DFT results

ωB97M-V//ωB97X-D3(BJ) gives the gas-phase dissociative ionization e⁻ + SiH(NH2)3 → SiH(NH2)2 + NH2⁺ + 2 e⁻ (remark: not checked against measurements) a thermochemical onset at 0 K of 15.90 eV.

r2SCAN meta-GGA gives a regular Si-Si bond with added F near the interface of nitrided SiO2 on Si(001) (1.2 Å into the Si from interface 1) (remark: one site in one model; the defect moves or rebonds away from this site; not checked against measurements) a F binding energy at fixed charge state q = 0 (free-atom reference, positive = bound) of 4.11 eV.

ωB97M-V//r2SCAN+rVV10 predicts that the reaction O-H* + SiMe3(NMe2) → O-SiMe3* + HNMe2 (first ligand exchange) on α-quartz SiO2(10-10) with 7.6 vicinal silanols per nm² (1.31 nm² cell) (remark: r2SCAN+rVV10 missed its lab check on barriers; a barrierless path may exist; a higher saddle may lie on the way; a lower path may exist; the saddle covers only a later part of the step) has a barrier height with respect to the start of the path of 0.81 eV and an ETS − E(separated reactants) of -0.15 eV.

r2SCAN with semicore states gives an In atom (bonded to 6 O at 2.11 to 2.39 Å) in amorphous In-Ga oxide (In:Ga = 1:1) (defect-free, quenched sample 4) (remark: such values missed their lab check, which had only other elements; a learned potential made the glass) a quadrupole coupling constant C_Q of ¹¹⁵In of -69 MHz.

harmonic transition-state theory on r2SCAN+rVV10//rev-vdW-DF2 gives the reaction Ti(CH3)(Cp)* → Ti(CH3)* + (Cp)* on N/Ti-terminated TiN(100) (remark: the same calculation in rev-vdW-DF2 missed its lab check on barriers; only an estimate, as no saddle converged) a base-10 logarithm of the forward reaction rate constant in s⁻¹ at 200 °C of -14.7, a base-10 logarithm of the forward reaction rate constant in s⁻¹ at 300 °C of -9.8, a base-10 logarithm of the forward reaction rate constant in s⁻¹ at 400 °C of -6.3 and a log10 of the reverse rate constant in s⁻¹ at 300 °C, per site at unit coverages of 6.3.

CCSD(T)//ωB97X-D3(BJ) predicts that the gas-phase dissociative electron attachment e⁻ + WF2(OH) → WF2 + OH⁻ (remark: not checked against measurements; a ground state's spin is unsure) has a thermochemical onset at 0 K of 2.51 eV.

r2SCAN meta-GGA predicts that an In atom (with a share of the trapped electrons; neighbours O at 2.05, 2.16, 2.20, 2.31 and 2.42 Å; nearest metal Zn at 2.98 Å; 2.14 Å from the defect) at an O vacancy holding one H (charge -1; as H on metal; the missing O was bonded to 1 In, 1 Ga and 2 Zn; nearest metals In at 1.4 Å, In at 2.1 Å, In at 2.1 Å, Zn at 3.0 Å and Ga at 3.4 Å) in amorphous phase of In-Ga-Zn-O with 4:2:3 cation stoichiometry (remark: such values missed their lab check, which had only other elements; a learned potential made the glass; metals trap two of the electrons, and in HSE06 such forms are almost never as stable as charge +1) has a quadrupole coupling constant C_Q of ¹¹⁵In of -213 MHz and an EFG tensor asymmetry of 0.36.

DD-r2SCAN predicts that a Sn–vacancy defect pair (Sn_Ga–v_O) in InGaZnO4 in #10 (with its cations ordered, on the O site with 2 Ga + 2 Zn neighbours at a mean 1.99 Å, net spin 1 μB at charge +2 and 0 μB at charge +1) (remark: one charge is never the lowest (negative U); the pair isn't bound at some charges) has an E(2+/+) - E_VBM of 1.64 eV and an E_CBM - E(2+/+) of 2.44 eV.

rev-vdW-DF2//r2SCAN+rVV10 gives the reaction Sc* + 3 F* + 2 CH4(g) → Sc vacancy + ScF(CH3)2(g) + 2 HF(g) at a top Sc atom (originally bonded to 5 F) on fivefold site of ScF3(100) (1.62 nm² cell) (remark: r2SCAN+rVV10 missed its lab check on which materials etch; the vacancy's form may be peculiar to r2SCAN+rVV10) a net reaction energy per atom removed of 10.33 eV.

HSE06 (relaxed in HSE06) gives one H atom captured in an O vacancy in a-InGaZnO_x (In:Ga:Zn = 10:1:1) (mean over sites) (remark: a learned potential made the glass; not checked against measurements; the RPA puts such levels lower in energy; leaves out sites that trap nothing, so probably too deep for the whole film; some of its traps are shallow in r2SCAN, and may ionise in a larger cell) an E_CBM - E(+/-) of -1.02 eV and an energy of the conduction band minimum relative to the (+1/-1) transition level, after any downhill hop at each charge of -1.21 eV.

r2SCAN on r2SCAN+rVV10 geometries gives I41/amd TiO2 (anatase) as a freestanding (001) slab 6 cation layers thick (2×2 cell, with 6 HF taken up on each face per 57 Å² cell) (remark: not checked against measurements) a surface energy σ (mean of both faces, relative to the crystal and free HF at 0 K) of -1.2 J/m2 and a ΔE per adsorbed HF with respect to the clean film (negative when adsorption is favored) of -1.430 eV.

r2SCAN meta-GGA gives a Ga atom (neighbours O at 1.81, 1.84, 1.86 and 1.89 Å; nearest metal Ga at 3.01 Å; 3.99 Å from the defect) at an O vacancy (charge +1; the missing O was bonded to 3 Ga; nearest metals Ga at 1.7 Å, Ga at 1.9 Å, Ga at 2.6 Å, Ga at 3.4 Å and Zn at 3.4 Å) in amorphous phase of In-Ga-Zn-O with 1:2:1 cation stoichiometry (remark: not checked against measurements; a learned potential made the glass; this method's Ga and In couplings were 30 to 70% too small in two measured radicals; the isotropic part lacks core polarization; this form is never the stable one in HSE06) an isotropic ⁶⁹Ga hyperfine interaction A_iso of -16.4 MHz, a smallest-magnitude principal value of the ⁶⁹Ga hyperfine tensor of -15.7 MHz, an intermediate-magnitude principal value of the ⁶⁹Ga hyperfine tensor of -16.5 MHz and a principal ⁶⁹Ga HFCC (largest in magnitude) of -17.1 MHz.

HSE06-D3(BJ)//r2SCAN+rVV10 gives the etch step HBr(g) → Br (on 1 Si) + H (on 1 N) (HBr splitting its H-Br bond, starting over Si and N) on pristine β-Si3N4(0001) (1.50 nm² cell) (remark: not checked against measurements; the surface is metastable, as it has a lower form) a pre-reaction adsorption energy, negative for a bound state of -0.95 eV and an energy of reaction, separated reactants to product of -3.68 eV.

TASK on r2SCAN geometries gives heavily arsenic-doped 4H-SiC (P6_3mc) with 1.56% silicon-site substitution (7.6×10²⁰ cm⁻³) (periodic array of neutral dopants, site beside 4 C (quasi-cubic), at the undoped r2SCAN lattice, site symmetry 3m, no spin-orbit coupling) (remark: not checked against measurements; another form is close in energy, and other methods may prefer it) an electron Fermi energy (EF − Ec) from the unperturbed host band structure at the same carrier concentration of 0.336 eV and a rigid-band DOS at EF of the host at the same n-type carrier concentration of 5.2e+21 per eV per cm³.

r2SCAN meta-GGA predicts that a K interstitial (K_i) in beta-Ga2O3 in #12 (in the lowest form on its migration path) (remark: a rival form or path lies close; not checked against measurements) has a lowest of the three principal elastic dipole components, charge +1, Fermi level pinned to the VBM (positive = lattice dilation) of 18.3 eV, a median eigenvalue of Pij for q = +1 and EF = Ev (positive = lattice expansion) of 21.3 eV and a highest elastic dipole principal value for the defect with charge +1, Fermi level at the top of the valence band (expansion positive) of 33.5 eV.

PBEsol (partly with r2SCAN force constants) + T-matrix and Boltzmann transport gives a Sb substitutional on Sn (Sb_Sn) in rutile SnO2 in #136 (charge +1, no free-carrier scattering, 1e20 defects/cm³, averaged over directions) (remark: the same calculation in r2SCAN missed its lab check on dopants that give free carriers; the defect's scattering is probably a little low) a phonon thermal conductivity at 200 K of 60.6 W/(m K), a phonon thermal conductivity at 400 K of 26.2 W/(m K) and a phonon thermal conductivity at 600 K of 16.5 W/(m K).